formula, symmetry, theory, correction by the RPA to the formation energy [eV per atom]
Ti4H7, P-43m, derived from r2SCAN and from the RPA on formation and cohesion (on PBE's orbitals), 0.07